* CrO3 (space group Ama2), neutral O vacancy (site 3 of 3), 32-atom cell, O-rich: r²SCAN+rVV10 (remark: doubtful) formation energy 2.2 eV
* La-Pd compound LaPd5 (space group P6/mmm), neutral point defect V_La, 36-atom simulation cell, Pd-rich chemical potentials: rev-vdW-DF2 (remark: doubtful: it includes the strain energy of another functional's geometry) formation energy 2.7 eV